Simulation summary

When Ni4ZnAs3 [P-6m2] is calculated with r²SCAN, the average volume per atom is 13.9 A^3/atom. We ran rev-vdW-DF2 on CuRhS2 [R-3m] and found that its average volume per atom is 18.2 A^3/atom. When NaSr2InI2Br4 [P1] (under 2 GPa) is calculated with r2SCAN+D3(BJ), the average volume per atom is 32.7 A^3/atom. We ran LDA on InGaN2 [R-3m] and found that its average volume per atom is 10.7 A^3/atom.